First-principles data

compound & space group & system & theory & remark & result \\
\hline
YRuGa & P-6m2 & Ga(Y)^0, 36 atoms/cell & r2SCAN meta-GGA & - & mean outward relaxation of the nearest neighbours around the defect -0.093 angstrom; maximum host-atom displacement 0.153 angstrom \\
Sn2Ge2SSe7 & P3m1 & Ge(Se)^0 (site 1 of 7), 36 atoms/cell & r2SCAN+D3(BJ) & - & mean outward relaxation of the nearest neighbours around the defect 0.082 angstrom; maximum host-atom displacement 0.617 angstrom \\
CaRhCu4 & F-43m & v(Cu)^0, 24 atoms/cell & r2SCAN meta-GGA & - & mean outward relaxation of the nearest neighbours around the defect 0.046 angstrom; maximum host-atom displacement 0.173 angstrom \\
Mo4S5Se3 & P3m1 & v(Mo)^0 (site 4 of 4), 36 atoms/cell & r2SCAN+D3(BJ) & - & mean outward relaxation of the nearest neighbours around the defect 0.007 angstrom; maximum host-atom displacement 0.156 angstrom \\
Sc3Pd2In4 & P-6 & Sc(In)^0 (9-fold site), 27 atoms/cell & r2SCAN meta-GGA & - & mean outward relaxation of the nearest neighbours around the defect 0.020 angstrom; maximum host-atom displacement 0.273 angstrom \\
SrCaIr2Si2 & P4mm & neutral Ca vacancy, 24-atom cell & r2SCAN meta-GGA & - & mean outward relaxation of the nearest neighbours around the defect -0.011 angstrom; maximum host-atom displacement 0.025 angstrom \\
V2W2CN3 & Fmm2 & Va(W)^0, 24 atoms/cell & r2SCAN meta-GGA & - & mean outward relaxation of the nearest neighbours around the defect 0.071 angstrom; maximum host-atom displacement 0.107 angstrom \\
GaAl4P2Sb3 & Imm2 & neutral P vacancy, 30-atom cell & r2SCAN meta-GGA & - & mean outward relaxation of the nearest neighbours around the defect -0.287 angstrom; maximum host-atom displacement 0.666 angstrom \\
Mn2Cr3GaS8 & R-3m & v(Cr)^0, 28 atoms/cell & DFT (PBEsol) & - & mean outward relaxation of the nearest neighbours around the defect 0.113 angstrom; maximum host-atom displacement 0.137 angstrom \\
Mg2Cd5ZnS8 & Cm & Zn(Cd)^0 (site 1 of 5), 32 atoms/cell & r2SCAN meta-GGA & - & mean outward relaxation of the nearest neighbours around the defect -0.158 angstrom; maximum host-atom displacement 0.163 angstrom \\
La2CdZnAs2O2 & P-4m2 & neutral As-on-Zn antisite, 32-atom cell & r2SCAN meta-GGA & doubtful: the result may have an error that comes from the set-up or the analysis & mean outward relaxation of the nearest neighbours around the defect 0.094 angstrom \\
MgScAlO4 & Imma & Sc(Al)^0, 28 atoms/cell & r2SCAN meta-GGA & - & mean outward relaxation of the nearest neighbours around the defect 0.160 angstrom; maximum host-atom displacement 0.167 angstrom \\
VMo5Ge2 & P-4m2 & neutral vanadium antisite on the molybdenum site (next to 4 Ge, 8 Mo and 2 V), 32 atoms/cell & r2SCAN meta-GGA & - & mean outward relaxation of the nearest neighbours around the defect -0.017 angstrom; maximum host-atom displacement 0.037 angstrom \\
Mo4SSe5Te2 & P1 & neutral Se vacancy (site 5 of 5), 24-atom cell & r2SCAN+rVV10 & - & mean outward relaxation of the nearest neighbours around the defect -0.046 angstrom; maximum host-atom displacement 0.055 angstrom \\
Na2MnNiO4 & P2/m & Mn(Ni)^0, 32 atoms/cell & r2SCAN meta-GGA & - & mean outward relaxation of the nearest neighbours around the defect -0.102 angstrom; maximum host-atom displacement 0.122 angstrom \\
TiPd4 & I4/m & v(Ti)^0, 30 atoms/cell & r2SCAN meta-GGA & - & mean outward relaxation of the nearest neighbours around the defect 0.002 angstrom; maximum host-atom displacement 0.034 angstrom \\
K2B2Se7 & P-1 & neutral Se-on-B antisite, 44-atom cell & r2SCAN meta-GGA & - & mean outward relaxation of the nearest neighbours around the defect 0.553 angstrom; maximum host-atom displacement 0.820 angstrom \\
Sr2TiTaO6 & Fm-3m & v(O)^0, 30 atoms/cell & r2SCAN meta-GGA & - & mean outward relaxation of the nearest neighbours around the defect -0.013 angstrom; maximum host-atom displacement 0.065 angstrom \\
FrZnAs & P6_3/mmc & As(Zn)^0, 24 atoms/cell & r2SCAN meta-GGA & - & mean outward relaxation of the nearest neighbours around the defect 0.148 angstrom; maximum host-atom displacement 0.148 angstrom \\
Ga6PSb5 & Pm & v(Sb)^0 (site 2 of 5), 24 atoms/cell & r2SCAN meta-GGA & - & mean outward relaxation of the nearest neighbours around the defect -0.130 angstrom; maximum host-atom displacement 0.658 angstrom \\
MgY4Rh5 & P4/mmm & neutral Y vacancy (14-fold site), 40-atom cell & r2SCAN meta-GGA & - & mean outward relaxation of the nearest neighbours around the defect -0.023 angstrom; maximum host-atom displacement 0.290 angstrom \\
La2Pd4Ge3As & P4mm & As(Ge)^0 (site 3 of 3), 30 atoms/cell & r2SCAN meta-GGA & - & mean outward relaxation of the nearest neighbours around the defect 0.029 angstrom; maximum host-atom displacement 0.102 angstrom \\
Zn6S3Se2Te & Cm & v(Zn)^0 (next to 1 S, 1 Se and 2 Te), 36 atoms/cell & HSE06 hybrid DFT & - & mean outward relaxation of the nearest neighbours around the defect -0.247 angstrom; maximum host-atom displacement 0.583 angstrom \\
HfAsO4F & C2/m & v(As)^0, 28 atoms/cell & HSE06 hybrid DFT & - & mean outward relaxation of the nearest neighbours around the defect -0.316 angstrom; maximum host-atom displacement 1.590 angstrom \\